Sn3SiO8 [P2/m]
functional: optB86b-vdW
CBM effective mass: 0.23 mₑ

MnCdS2 [C2/m]
functional: PBE
CBM effective mass: 0.47 mₑ

SnHfSr2O6 [I4/m]
functional: RPBE
CBM effective mass: 0.40 mₑ

Sc4Ga3BN8 [Pm], at 1.5 GPa
functional: GLLB-SC
CBM effective mass: 0.35 mₑ

Ge2Sb2SeTe4 [Cm]
functional: r2SCAN
remark: doubtful: the gap is so narrow that the bands may be inverted
CBM effective mass: 0.09 mₑ

Ti2BiKO6 [Fm-3m], constrained to the KBiHf2O6 lattice
functional: r2SCAN
CBM effective mass: 0.32 mₑ

SnSrBr4 [P4/nmm], P = 4 GPa
functional: optB88-vdW
CBM effective mass: 0.45 mₑ

TiSi2C3 [P3m1], -1.5% isotropic strain within the (0001) plane
functional: PBEsol
CBM effective mass: 0.62 mₑ